PBE0-D3(BJ)/SMD//B3LYP-D4 run on the aqueous cleavage of the Si-N bond of Si(NH2)(OH)2-NH2 (a cluster model of silicon nitride) by HF, 3 further explicit waters, etchant at 1 mol/L, associative path (remark: this method missed its lab check; the change with temperature is unreliable; ωB97M-V's Si-N barriers are far below those from measured etch rates) finished: log10 of the Eyring rate constant per bond (s⁻¹) at 80 °C and 1 M etchant = 8.0